DFT results

Calculations on the reaction Ru(C2H5)Cp(CO)2* → Ru(C2H5)Cp(CO)* + CO* on Ru(0001) precovered with 10.1 O per nm² (A = 1.59 nm²) with RPBE//rev-vdW-DF2 yield an energy of the transition state less that on the clean surface, both relative to the gas of 2.02 eV. Calculations on the reaction Sc(Me-amd)Cp2* → Sc(CH3NC(CH3)NCH2)Cp2* + H* on Al/Sc-terminated Al3Sc(111) precovered with 10.3 Sc per nm² (2.03 nm² cell, Me-amd: N,N'-dimethylacetamidinate) with RPBE//rev-vdW-DF2 (remark: the clean surface was searched harder than the layer; it binds differently on the clean surface; further bonds break past the saddle) yield an energy of the transition state less that on the clean surface, both relative to the gas of -2.53 eV. With RPBE//rev-vdW-DF2, we obtain for the reaction SiH3Cl* → SiH3* + Cl* on Si-terminated tetragonal MoSi2(112) precovered with 1.8 C6H6 per nm² (A = 1.65 nm²) (remark: the clean surface's cell may differ in width) an energy of the transition state less that on the clean surface, both relative to the gas of 0.33 eV. Calculations on the reaction Al(CH3)2Cl* → Al(CH3)2* + Cl* on Al/Ni-terminated NiAl(110) precovered with 2.4 acac per nm² (1.64 nm² cell, acac: acetylacetonate) with RPBE//rev-vdW-DF2 (remark: the saddle has no imaginary mode on a rigid slab; the clean surface's cell may differ in width) yield an energy of the transition state less that on the clean surface, both relative to the gas of 0.56 eV. With optB88-vdW//rev-vdW-DF2, we obtain for the reaction Ir(cod)(Cp)* → Ir(cyclo[CCH2CH2CHCHCH2CH2CH])(Cp)* + H* on Ir(211) precovered with 7.7 NH per nm² (1.82 nm² cell, cod: 1,5-cyclooctadiene) (remark: the same calculation in rev-vdW-DF2 missed its lab check on clean surfaces' barriers; the clean surface was searched harder than the layer; it binds differently on the clean surface) an energy of the transition state less that on the clean surface, both relative to the gas of 2.70 eV. With RPBE//rev-vdW-DF2, we obtain for the reaction SiH3N(CH3)2* → SiH2N(CH3)2* + H* on Co/Si-terminated CoSi(100) precovered with 1.9 (Cp) per nm² (1.56 nm² cell) (remark: the clean surface's cell may differ in width) an energy of the transition state less that on the clean surface, both relative to the gas of 0.35 eV. Calculations on Ru(CO)4* → Ru(CO)3* + CO* on Al-terminated RuAl(100) with 14.9 preadsorbed Al atoms/nm² (A = 1.07 nm²) with rev-vdW-DF2 (remark: this method missed its lab check on clean surfaces' barriers; the layer is metastable; the clean surface's value is doubtful) yield an energy of the transition state less that on the clean surface, both relative to the gas of -0.08 eV. Calculations on the decomposition of surface-bound MoOCl4 to surface-bound MoOCl3 and Cl on Mo(321) already carrying 7.2 Cl adatoms per nm² (A = 1.11 nm²) with RPBE//rev-vdW-DF2 (remark: the saddle has no imaginary mode on a rigid slab; the layer rearranges into a higher form than its reference, and a lower one may exist) yield an energy of the transition state less that on the clean surface, both relative to the gas of 5.30 eV. With RPBE//rev-vdW-DF2, we obtain for RhH(CO)4* dissociation to Rh(CO)4* + H* on CO/Rh(111) with 6.0 CO species/nm² (A = 1.01 nm²) (remark: the layer rearranges into a higher form than its reference, and a lower one may exist; the clean surface was searched harder than the layer; it binds differently on the clean surface; the clean surface's value is doubtful) an energy of the transition state less that on the clean surface, both relative to the gas of 1.15 eV. With optB88-vdW//rev-vdW-DF2, we obtain for the reaction Ni(CH2CHCH2)2* → Ni(CH2CHCH2)(CH2CHCH)* + H* on Ni-terminated δ-Ni2Si(100) (axes b < a < c) precovered with 2.9 N(CH3)2 per nm² (A = 1.05 nm²) (remark: the same calculation in rev-vdW-DF2 missed its lab check on clean surfaces' barriers; the layer rearranges into a higher form than its reference, and a lower one may exist; it binds differently on the clean surface) an energy of the transition state less that on the clean surface, both relative to the gas of 1.63 eV. Calculations on SiH3Cl* → SiH2Cl* + H* on Ni-precovered Ni/Si-terminated NiSi(111) (7.8 Ni/nm²) (A = 1.16 nm²) with optB88-vdW//rev-vdW-DF2 (remark: the same calculation in rev-vdW-DF2 missed its lab check on clean surfaces' barriers; the saddle is mainly another motion than the bond's breaking; it binds differently on the clean surface; the clean surface's value is doubtful) yield an energy of the transition state less that on the clean surface, both relative to the gas of -1.14 eV. Calculations on the reaction SiH3N(CH3)2* → SiH2N(CH3)2* + H* on Si-terminated MnP-type RhSi(011) (axes b < a < c) precovered with 3.8 CH2CHCH2 per nm² (1.58 nm² cell) with optB88-vdW//rev-vdW-DF2 (remark: the same calculation in rev-vdW-DF2 missed its lab check on clean surfaces' barriers; the layer has a lower arrangement that the search missed; the layer rearranges into a higher form than its reference, and a lower one may exist) yield an energy of the transition state less that on the clean surface, both relative to the gas of 0.84 eV.